First-principles data

According to PBE, ordered Ta1.5Nb0.5CrN3 (Pm) (spins ferromagnetic) has a unit-cell edge length a of 5.111 angstrom, a b lattice parameter of 2.858 angstrom, a unit cell dimension c of 8.854 angstrom, a ρ of 10.58 g/cm3, a mean nearest-neighbour (NN) spacing of 2.059 angstrom and a cell angle beta (conventional cell) of 90.00 deg.
According to PBEsol, CuNi3In2 (P-6m2) has a unit-cell edge length a of 5.085 angstrom, a unit cell dimension c of 4.118 angstrom, a ρ of 8.451 g/cm3, a mean nearest-neighbour (NN) spacing of 2.486 angstrom, a shortest center-to-vertex distance in the In coordination polyhedron of 2.543 angstrom and a longest In–X distance (X = first-shell neighbor) of 2.564 angstrom.
According to LDA, InAlNSb (R3m) (-2% biaxial strain in the (0001) plane) has a unit-cell edge length a of 3.767 angstrom, a unit cell dimension c of 19.90 angstrom, a ρ of 5.655 g/cm3, a mean nearest-neighbour (NN) spacing of 2.130 angstrom, a shortest center-to-vertex distance in the N coordination polyhedron of 1.846 angstrom and a longest N–X distance (X = first-shell neighbor) of 1.846 angstrom.
Measurements on LaPd2Ge2 (CeAl2Ga2 type, I4/mmm) at ambient pressure find a = 4.338, c = 10.063 Å. At the PBE level, LaPd2Ge2 (I4/mmm) (at 4 GPa) shows a unit-cell edge length a of 4.352 angstrom, a unit cell dimension c of 10.10 angstrom, a ρ of 8.626 g/cm3, a mean nearest-neighbour (NN) spacing of 2.668 angstrom, a shortest center-to-vertex distance in the La coordination polyhedron of 3.318 angstrom and a longest La–X distance (X = first-shell neighbor) of 3.334 angstrom.
At the PBEsol level, GeZrSi2O8 (Amm2) (at 1.5 GPa) shows a unit-cell edge length a of 3.550 angstrom, a b lattice parameter of 5.869 angstrom, a unit cell dimension c of 11.33 angstrom, a ρ of 4.897 g/cm3, a mean nearest-neighbour (NN) spacing of 1.798 angstrom and a mean distance between the germanium site and the 4 closest atoms of 1.822 angstrom.
According to PBEsol, Zr2TaCo2Si3 (Cmc21) (-1.6% biaxial strain in the (001) plane) has a unit-cell edge length a of 3.673 angstrom, a b lattice parameter of 9.712 angstrom, a unit cell dimension c of 12.78 angstrom, a ρ of 8.241 g/cm3, a mean nearest-neighbour (NN) spacing of 2.392 angstrom and a shortest center-to-vertex distance in the Zr coordination polyhedron of 2.648 angstrom.
At the PBEsol level, Hf5C2N3 (I4/mmm) (-2.4% uniaxial strain along [001]) shows a unit-cell edge length a of 3.219 angstrom, a unit cell dimension c of 22.18 angstrom, a ρ of 13.85 g/cm3, a mean nearest-neighbour (NN) spacing of 2.201 angstrom, a shortest center-to-vertex distance in the C coordination polyhedron of 2.182 angstrom and a longest C–X distance (X = first-shell neighbor) of 2.277 angstrom.
According to r2SCAN, LiZr2S4 (C2/m) (-2.4% biaxial strain in the (100) plane) has a unit-cell edge length a of 14.11 angstrom, a b lattice parameter of 3.536 angstrom, a unit cell dimension c of 6.137 angstrom, a ρ of 3.815 g/cm3, a mean nearest-neighbour (NN) spacing of 2.554 angstrom and a shortest center-to-vertex distance in the S coordination polyhedron of 2.541 angstrom.
According to PBE, ordered Ge1.5Si1.5N4 (Cc) (+1% biaxial strain in the (010) plane) has a unit-cell edge length a of 8.166 angstrom, a b lattice parameter of 13.84 angstrom, a unit cell dimension c of 5.876 angstrom, a ρ of 4.143 g/cm3, a mean nearest-neighbour (NN) spacing of 1.786 angstrom and a shortest center-to-vertex distance in the Ge coordination polyhedron of 1.823 angstrom.
According to r2SCAN, Ti9Nb (P-6m2) (at 10 GPa) has a unit-cell edge length a of 2.856 angstrom, a unit cell dimension c of 22.94 angstrom, a ρ of 5.365 g/cm3, a mean nearest-neighbour (NN) spacing of 2.801 angstrom, a shortest center-to-vertex distance in the Nb coordination polyhedron of 2.856 angstrom and a longest Nb–X distance (X = first-shell neighbor) of 2.913 angstrom.
According to PBEsol, Ba2SrTi3O9 (Cmm2) (-3.6% biaxial strain in the (010) plane) has a unit-cell edge length a of 5.377 angstrom, a b lattice parameter of 17.09 angstrom, a unit cell dimension c of 3.854 angstrom, a ρ of 6.096 g/cm3, a mean nearest-neighbour (NN) spacing of 2.092 angstrom and a shortest center-to-vertex distance in the O coordination polyhedron of 1.927 angstrom.
At the PBEsol level, Ag4Cu5Sn2Sb (Cm) (-1.5% biaxial strain in the (001) plane) shows a unit-cell edge length a of 14.26 angstrom, a b lattice parameter of 4.041 angstrom, a unit cell dimension c of 7.702 angstrom, a ρ of 9.691 g/cm3, a mean nearest-neighbour (NN) spacing of 2.728 angstrom and a shortest center-to-vertex distance in the Sb coordination polyhedron of 2.703 angstrom.
According to PBEsol, InGaN2 (Cm) has a unit-cell edge length a of 12.42 angstrom, a b lattice parameter of 3.340 angstrom, a unit cell dimension c of 7.943 angstrom, a ρ of 6.651 g/cm3, a mean nearest-neighbour (NN) spacing of 1.995 angstrom and a cell angle beta (conventional cell) of 105.0 deg.
According to r2SCAN, NaBiSn2O6 (P4mm) (at 1.5 GPa) has a unit-cell edge length a of 5.732 angstrom, a unit cell dimension c of 4.067 angstrom, a ρ of 7.025 g/cm3, a mean nearest-neighbour (NN) spacing of 2.100 angstrom, a shortest center-to-vertex distance in the Na coordination polyhedron of 2.591 angstrom and a longest Na–X distance (X = first-shell neighbor) of 2.894 angstrom.
According to PBEsol, ordered Si0.5Sn0.5 (P3m1) (+1% biaxial strain in the (11-20) plane) has a unit-cell edge length a of 4.229 angstrom, a unit cell dimension c of 10.60 angstrom, a ρ of 4.496 g/cm3, a mean nearest-neighbour (NN) spacing of 2.527 angstrom, a shortest center-to-vertex distance in the Si coordination polyhedron of 2.363 angstrom and a longest Si–X distance (X = first-shell neighbor) of 2.604 angstrom.
According to r2SCAN, scandium tantalate (ScTaO4) (P-4m2) has a unit-cell edge length a of 3.497 angstrom, a unit cell dimension c of 5.189 angstrom, a ρ of 7.587 g/cm3, a mean nearest-neighbour (NN) spacing of 2.017 angstrom and a minimum nearest-neighbour distance for Ta of 1.978 angstrom.